First-principles data

At the LDA level, In2Au (space group I4/mcm) shows a DOS within ~0.2 eV of EF of 0.387 states/eV per atom.
At the GGA-PBEsol level, ordered Sc0.25Al0.75N (space group R3m) ((11-20) biaxial strain, ε = -1.5%) shows an orientationally averaged effective hole mass (harmonic average) of 1.056 m_e, an E(ε) − E(0) of 6.188 meV per atom and a direction-averaged in-plane stress σip (positive for tension) of -5.662 GPa.
At the PET-OMat-S (machine-learned potential) level, Al2Ag5 (space group I4/mmm) shows a mean atomic volume of 17.0 Å³ per atom.
According to r²SCAN, VO2 (space group Pa-3) has a total magnetic moment per atom of 0.33 Bohr magnetons per atom.